Computed values

* bare Ru(0001), reaction [C6H5N]H* + Ru(acac)3 → [C6H5N]Ru(acac)2* + Hacac (Ru(acac)3 = tris(acetylacetonato)ruthenium) at a full inhibitor layer of aniline (bound by aniline → C6H6N* + ½ H2; 1.9 per nm²), 1.57 nm² cell: optB88-vdW//r²SCAN+rVV10 (remark: not checked against measurements; the top may be a constrained point on the way into the layer) transition-state level, with the zero of energy at the separated reactants -0.46 eV, activation energy from the adsorbed state 0.80 eV
* a-Si₃N₄ with 4.3 NH₂/nm² and 4.3 NH/nm², reaction [C6H12BO2]* + Ru(tmm)(CO)3 → [C6H12BO2]Ru(tmm)(CO)2* + CO (Ru(tmm)(CO)3 = tricarbonyl(trimethylenemethane)ruthenium) at a full inhibitor layer of pinacolborane (bound by HBpin + H* → BC6H12O2* + H2; 1.7 per nm²), supercell area of 1.16 nm²: HSE06-D3(BJ)//r²SCAN+rVV10 (remark: not checked against measurements; its edge-sharing tetrahedra may be unusually reactive; one patch of a glass that a learned potential made; the slab has a lower form) transition-state level, with the zero of energy at the separated reactants 1.68 eV, activation energy from the adsorbed state 2.26 eV, reaction energy with the products still adsorbed, referenced to the separated reactants 1.29 eV, E(separated products) − E(separated reactants) 1.30 eV
* bare TiN(100), reaction C3H7O* + H2 → iPrOH + H* at a full inhibitor layer of isopropanol (bound by iPrOH → C3H7O* + ½ H2; 5.0 per nm²), 1.78 nm² cell: optB88-vdW//r²SCAN+rVV10 (remark: r2SCAN+rVV10 missed its lab check on layers' densities and losses; the reference surface relaxed to a lower form) transition-state level, with the zero of energy at the separated reactants 0.71 eV, largest barrier from any local minimum along the path 0.61 eV, reaction energy with the products still adsorbed, referenced to the separated reactants 0.68 eV, E(separated products) − E(separated reactants) 1.72 eV, byproduct desorption energy, E_des 1.04 eV
* amorphous HfO2 with 6.7 F per nm², reaction Mo(CO)6 → Mo(CO)5* + CO, 1.19 nm² cell: optB88-vdW//r²SCAN+rVV10 (remark: r2SCAN+rVV10 missed its lab check on barriers; one patch of a glass that a learned potential made; the slab has a lower form) transition-state level, with the zero of energy at the separated reactants 0.41 eV
* clean copper (111) surface, reaction AlEt3 → C6H14Al* + H* (by C-H scission; AlEt3 = triethylaluminium) at a full inhibitor layer of aniline (bound by aniline → C6H6N* + ½ H2; 5.4 per nm²), supercell area of 1.48 nm²: optB88-vdW//r²SCAN+rVV10 (remark: not checked against measurements; from a constrained structure, not a true saddle) transition-state level, with the zero of energy at the separated reactants 3.70 eV, activation energy from the adsorbed state 4.41 eV, E_TS(inhibited) − E_TS(uninhibited), each at its best site 3.87 eV
* clean tungsten (110) surface, reaction [C2H3O2]* + MoO2(acac)2 → acac* + [C2H3O2]MoO2(acac)* (MoO2(acac)2 = bis(acetylacetonato)dioxomolybdenum) at a full inhibitor layer of acetic acid (bound by AcOH → C2H3O2* + ½ H2; 7.4 per nm²), less one molecule per cell,, supercell area of 1.48 nm²: optB88-vdW//r²SCAN+rVV10 (remark: not checked against measurements; from a constrained structure, not a true saddle; its electronic state is in doubt) transition-state level, with the zero of energy at the separated reactants 5.56 eV, activation energy from the adsorbed state 6.50 eV
* silicon (100)-(2×1) surface in which every dimer carries one OH group and one hydrogen atom (OH always on the same side of the row), reaction O-[C3H9Si]* + HfCl4 → O-HfCl3* + [C3H9Si]Cl at a full inhibitor layer of (dimethylamino)trimethylsilane (bound by SiMe3(NMe2) + H* → SiC3H9* + C2H7N; 3.4 per nm²), supercell area of 1.18 nm²: ωB97M-V//r²SCAN+rVV10 (remark: not checked against measurements; from a constrained structure, not a true saddle) transition-state level, with the zero of energy at the separated reactants 2.71 eV, activation energy from the adsorbed state 3.06 eV
* hydroxyl-covered hexagonal La₂O₃(0001) (OH coverage 10.0 nm⁻²), reaction [C4H9S]* + HfCl4 → Cl* + [C4H9S]HfCl3 at a full inhibitor layer of butanethiol (bound by BuSH + OH* → C4H9S* + H2O; 5.8 per nm²), less one molecule per cell,, supercell area of 1.20 nm²: HSE06-D3(BJ)//r²SCAN+rVV10 (remark: not checked against measurements; from a constrained structure, not a true saddle; other bonds change too; the slab has a lower form; the surface has many forms, and lower ones may exist; the true top may be higher) transition-state level, with the zero of energy at the separated reactants 0.06 eV, activation energy from the adsorbed state 0.73 eV